Calculated properties

[r2SCAN with spin-orbit coupling] tetragonal Cu1 O1 Sb1 Th1 (space group P4/nmm): r2SCAN+SOC band gap = 0.00 eV, topological gap Δ_topo at the r2SCAN level = 0.00 eV
[DFT-PBE] orthorhombic Ga1 Ge2 Y3 (space group Cmcm): ΔEf = -0.83 eV atom⁻¹